DFT results

Ca₅(O₂)(PO₄)₃ [P6₃/m] | r2SCAN | J_s: 0.044 T | spin polarization at the Fermi level: -100 %